Compound; Space group; Theory; Result; experiment
V4O7; P-1; r2SCAN meta-GGA; "density 4.76 g cm⁻³; energy relative to competing phases -4 meV atom⁻¹; energy of cohesion 6.18 eV atom⁻¹; density of states at the Fermi energy 0.34 per eV per atom"; cohesive energy = 6.0567 eV per atom (triclinic, 0 K)
GeSbTi; P4/nmm, tetragonal; PBEsol+DMFT at 600 K with a fixed double counting, paramagnetic; "paramagnetic DMFT band gap 0.0 eV; DMFT mass renormalization 1.14; electronic specific heat coefficient γ per formula unit from dynamical mean-field theory 3.5 mJ/(mol K²); largest equal-time local moment along one axis in DMFT 1.65 μB; largest dynamically screened local magnetic moment along a single axis in the paramagnetic phase (DMFT) 0.12 μB"; -